{"compound": "low-cristobalite SiO2(101) (single-silanol coverage: 4.9 nm⁻²)", "system": "band of the rock of CH3 bonded to Si (the highest in wavenumber of 3 such; 3 modes per cell) at the reacting site before the step O-SiMe3* + AlCl3 → O-AlCl2* + SiMe3Cl (earlier: SiMe3(NMe2) binds at O-H and loses NMe2 as HNMe2), 1.6 nm² cell", "method": "DFT (PBEsol)", "remark": "such values missed their lab check in r2SCAN+rVV10", "intensity-weighted ⟨ν̃_harm⟩ [cm-1]": 830}